Crystal  Functional  Remark  Result
P4/nmm ZrSiSe(001) on P2/c ZnWO4(110)  r2SCAN+rVV10  -  shortest distance across 2.94 Å; interface dipole -0.20 eV
Ta(110) on TiN(110) (rock salt structure)  r2SCAN+rVV10  -  work of separation 3.98 J/m²; work of adhesion (at most twice the metal's surface energy) 3.98 J/m²; contact angle 67 degrees; spacing 1.91 Å
P63/mmc Mo2GaC(0001) on Pn-3m Cu2O(111)  r2SCAN+rVV10  this method failed a lab check: work of separation  work of separation 3.11 J/m²
P63mc GaN(11-20) on Cm InGa3N4(010) [wurtzite (11-20)]  r2SCAN+rVV10  -  work of separation 3.92 J/m²; shortest distance across 1.93 Å; interface dipole 0.21 eV
Sc2Pt on AlN(000-1)  r2SCAN with HSE06 band edges  this method failed its lab check  electron barrier 1.91 eV; hole barrier 3.69 eV
interface between TcY and a-Al2O3  DFT (r2SCAN)  a learned potential made the glass  work function of the parted electrode 2.867 eV; unrelaxed work of separation 3.282 J/m²
In0.625Al0.375As0.25P0.75/Al0.875In0.125As heterojunction on a (001) GaAs substrate  HSE06+SOC  -  electron barrier from the first layer into the second -0.063 eV; hole barrier from the first layer into the second -0.039 eV; calculated first layer's gap 1.971 eV; calculated second layer's gap 1.869 eV
tetragonal ditungsten boride (101)/zinc-blende zinc telluride (110) interface  r2SCAN+rVV10  this method failed a lab check: work of separation  work of separation 1.99 J/m²
cubic cadmium telluride (110)/orthorhombic lanthanum indate (100) junction  r2SCAN+rVV10 with HSE06 band edges  -  valence offset (film less substrate) 1.99 eV; conduction offset (film less substrate) -1.07 eV
trigonal platinum diselenide (0001)/cubic HfRu (110) interface  r2SCAN+rVV10  -  work of separation 2.10 J/m²; shortest distance across 2.41 Å; contact potential 0.43 eV
lanthanum oxyorthosilicate (−101) with an iron (110) overlayer  r2SCAN+rVV10  this method failed a lab check: a work of adhesion's change between two substrates  work of separation 1.29 J/m²; work of adhesion (at most twice the metal's surface energy) 1.29 J/m²; contact angle 123 degrees
MAX-phase Ti2AlN (0001)/tetragonal tantalum arsenide (101) interface  r2SCAN+rVV10  -  work of separation 4.14 J/m²; shortest distance across 2.36 Å; contact potential 0.22 eV
Pnma PdSi(011) on F-43m CdS(110)  r2SCAN+rVV10  this method failed a lab check: work of separation  work of separation 1.23 J/m²
AuCu3-type TmIn3 (110)/cubic SiGe (110) interface  r2SCAN+rVV10  this method failed a lab check: work of separation  work of separation 1.94 J/m²
tetragonal copper aluminum diselenide (101)/tetragonal Ba2HfS4 (110) junction  r2SCAN+rVV10 with HSE06 band edges  -  valence offset (film less substrate) 0.61 eV; conduction offset (film less substrate) 1.30 eV
tetragonal zinc silicon arsenide (110)/monoclinic lanthanum tantalate (100) interface  r2SCAN+rVV10  -  work of separation 1.01 J/m²; shortest distance across 1.71 Å; interface dipole 2.04 eV
zinc metatitanate (0001) with a platinum (001) overlayer  r2SCAN+rVV10  -  spacing 1.92 Å
interface between largely disordered Ba3Ca and a-HfO2, with 4.5 interfacial O atoms per nm²  DFT (r2SCAN)  a learned potential made the glass; this method failed its lab check  effective work function 3.259 eV
rock-salt terbium monotelluride (100)/trigonal tin disulfide (0001) interface  r2SCAN+rVV10  -  shortest distance across 2.67 Å; interface dipole -2.12 eV
tetragonal InGaP2 (112) [zincblende (110)]/tetragonal AlInP2 (112) [zincblende (110)] interface, fit 2  r2SCAN+rVV10  -  work of separation 1.93 J/m²; shortest distance across 2.38 Å; interface dipole 0.02 eV
MAX-phase Ti2AlN (0001)/orthorhombic GeAsSe (001) interface  r2SCAN+rVV10  -  shortest distance across 2.43 Å; interface dipole -0.05 eV
largely disordered Cu3Tl on amorphous ZrO2 with 2 O/nm² between them  DFT (r2SCAN)  a learned potential made the glass; this method failed its lab check  effective work function 4.548 eV
3C-SiC (100) covered by strontium monosilicide  r2SCAN with HSE06 band edges  this method failed its lab check  electron barrier 0.37 eV; hole barrier 1.85 eV
In0.9375Ga0.0625As0.125P0.5Sb0.375/Ga0.625Al0.375Sb heterojunction on a (001) InAs substrate  HSE06+SOC  -  electron barrier from the first layer into the second 0.813 eV; hole barrier from the first layer into the second -0.280 eV; calculated first layer's gap 0.531 eV; calculated second layer's gap 1.064 eV